First-principles data

Task: estimate the MS-PBEl result for AlHf<sub>4</sub>Ge<sub>7</sub> [C2].
Answer: density of states within about 0.4 eV of the Fermi level 0.228 states/eV per atom